Calculated properties

Q: What does PBEsol, harmonic give for sodium silver bismuth sulfide (NaAgBi2S4) (C2/m) (element: Ag)?
A: The Ag RMS thermal displacement per Cartesian direction at 298 K from PBEsol is 0.159 Å.